r²SCAN predicts that Mg2VO3(PO4) (Cm) has a rigidity modulus of 52.8 GPa, an elastic modulus of 137 GPa, a negative ratio of transverse to axial strain of 0.30, a theoretical density of 3.24 g/cm³, a B of 111 GPa and a universal elastic anisotropy index of 0.49.

r²SCAN predicts that rhombohedral RbLi6SbO6 (R-3m) has a rigidity modulus of 62.4 GPa, an elastic modulus of 154 GPa, a negative ratio of transverse to axial strain of 0.24, a theoretical density of 4.02 g/cm³, a B of 97.5 GPa and a universal elastic anisotropy index of 0.42.